First-principles data

At the PBEsol level, WRu2Si (#123) shows an elastic stiffness c13 of 238.6 GPa, an elastic stiffness c33 of 448.7 GPa, an elastic stiffness c44 of 164.0 GPa, an unscreened plasma energy averaged over polarisation directions of 6.243 eV, an intraband plasma frequency ωp (E ∥ ab) of 7.039 eV and an intraband plasma energy for polarisation parallel to the c axis of 4.223 eV. According to HSE06, β-bismuth tetratitanate (under uniaxial strain of +0.5% in the [010] direction) (remark: without LO-TO splitting) has a highest phonon wavenumber at q = 0 (without LO–TO splitting) of 917 1/cm. According to r2SCAN+D3(BJ)+SOC, BaSrZn4 (Imm2) has a N(E) within ~0.2 eV of EF of 0.544 states/eV per atom. At the PET-MAD-S 1.6 (machine-learned potential) level, SiGe4C (#156) (under uniaxial strain of +0.75% in the [1-100] direction) shows an energy difference ΔE with respect to the unstrained lattice of 0.367 meV/atom and an axial stress under uniaxial loading (tensile positive) of 0.899 GPa. At the r2SCAN level, W5Mo (P4/mmm) (on the lattice of Nb5Mo) shows a ⟨dNN⟩ of 2.834 angstrom and an average W-site bond length (first coordination sphere) of 2.937 angstrom. At the r2SCAN level, VOsPt2 (#123) shows a computed band gap Eg of 0.0 eV. According to HSE06, PbZn3TeSe2S (#6) has a mean bond length at the Se site for 3-fold coordination of 2.574 angstrom and a mean bond length at the S site for 3-fold coordination of 2.343 angstrom. According to HSE06, Y3PdLiAg (#139) has a computed band gap Eg of 0.0 eV. According to HSE06, KAg2PTe4 (#121) has a density of 5.016 g/cm3, a ⟨dNN⟩ of 2.689 angstrom, a cell parameter a of 7.369 angstrom, a length of lattice vector c of 9.707 angstrom and an average Te-site bond length (first coordination sphere) of 2.460 angstrom. According to rev-vdW-DF2, ordered In0.5Ga0.5P0.5As0.5 (#160) (-4.5% (0001) biaxial strain) has a mean atomic volume of 23 Å^3/atom. At the WC level, KRhF6 (#148) (at 20 GPa) shows a computed band gap Eg of 0.0 eV. According to CAM-B3LYP, RbSrBiBr6 (P312) has a computed band gap Eg of 7.1 eV. According to r2SCAN, SrRu2O6 (#162) has a lowest zone-center optical phonon frequency (negative if imaginary) of 106.2 1/cm. According to optB86b-vdW, ordered Hg0.8Zn0.2S0.8Te0.2 (#44) (remark: doubtful: it includes the strain energy of another functional's geometry) has an enthalpy of formation of -0.3 eV atom⁻¹. According to MACE-MPA-0+D3(BJ) (machine-learned potential), As4Se5 (#11) (at 3 GPa) (remark: without LO-TO splitting) has a highest phonon wavenumber at q = 0 (without LO–TO splitting) of 239 1/cm. According to LDA, CaTl2SiSe4 (#121) has a mean atomic volume of 25 Å^3/atom. According to ωB97X, ordered Zn0.5Cd0.25Hg0.25S0.75Se0.25 (#38) has a computed band gap Eg of 6.0 eV. At the HSE06 level, MgGeN2O8 (C2/m) shows a computed band gap Eg of 3.9 eV. At the r2SCAN+D3(BJ)+SOC level, Sc3SbTe2 (#71) (remark: doubtful: it includes the strain energy of another functional's geometry) shows an enthalpy of formation of -1.3 eV atom⁻¹. According to SevenNet-l3i5 (machine-learned potential), Y2LuInO (P4/mmm) has an enthalpy of formation of -1.5 eV atom⁻¹. At the PET-OMat-S (machine-learned potential) level, In2AlBSb4 (#38) shows a modulus of rigidity (Hill average) of 23.68 GPa, a modulus of elasticity (Hill average) of 61.19 GPa, an isotropic Poisson ratio (VRH) of 0.292, a calculated Vickers hardness (empirical relation) of 3.575 GPa, a longitudinal wave velocity of the polycrystalline aggregate of 3.922 km s⁻¹ and a polycrystalline shear wave velocity of 2.126 km s⁻¹. At the PBEsol level, LaNaOTe (#129) (constrained to the LaNaOSe lattice) shows a lowest zone-center optical phonon frequency (negative if imaginary) of 80.29 1/cm, an average high-frequency dielectric constant of 6.523, a n∞ (orientational average) of 2.554 and a birefringence Δn (ne − no) of -0.136. According to HISS+SOC, ordered Sn0.25Ge0.75Pb2 (#156) has a computed band gap Eg of 0.0 eV. According to r2SCAN, ScPd2Ag (P4/mmm) has a basal-plane ρλ of 40.79 10⁻¹⁶ Ω m² and a ρλ figure of merit for c-axis transport of 51.12 10⁻¹⁶ Ω m².